{"compound": "gaseous P(NH2)(OtBu)2", "system": "name: aminobis(tert-butoxy)phosphine", "method": "ωB97M-V//ωB97X-D3(BJ)", "E(cation, optimized) − E(cation, neutral geometry) [eV]": -1.01}
{"compound": "gaseous MnCp(C2H4)(CO)2", "system": "name: dicarbonyl(cyclopentadienyl)(ethylene)manganese", "method": "ωB97M-V//ωB97X-D3(BJ)", "E(cation, optimized) − E(cation, neutral geometry) [eV]": -0.58}
{"compound": "gaseous Nb(SiMe3)Cl4", "system": "name: tetrachloro(trimethylsilyl)niobium", "method": "ωB97M-V//ωB97X-D3(BJ)", "energy change of the cation on relaxation from the neutral geometry (with rearrangement) [eV]": -2.24, "change in anion energy upon geometry optimization from the neutral structure [eV]": -0.48}
{"compound": "gaseous WCl5(NiPr2)", "system": "name: pentachloro(diisopropylamido)tungsten", "method": "ωB97M-V//ωB97X-D3(BJ)", "remark": "the ion is at best metastable", "E(cation, optimized) − E(cation, neutral geometry) [eV]": -0.92}